Calculated properties

| formula | space group | system | theory | DMFT-calculated dc resistivity in the PM phase at 600 K [uOhm cm] | paramagnetic DMFT Seebeck coefficient at 600 K [uV/K] |
|---|---|---|---|---|---|
| Fe₅Ni | Cmmm, No. 65 | j: 1.1, double counting: fixed, bands: r2scan, kelvin: 600 | r²SCAN+DMFT at 600 K with J = 1.1 eV and a fixed double counting, paramagnetic, with an assumed rate for phonons | 93 | 2 |
| Co₂FeGa | Fm3̄m, No. 225 | j: 0.7, double counting: fixed, bands: r2scan, kelvin: 600 | r²SCAN+DMFT at 600 K with J = 0.7 eV and a fixed double counting, paramagnetic, with an assumed rate for phonons | 183 | -23 |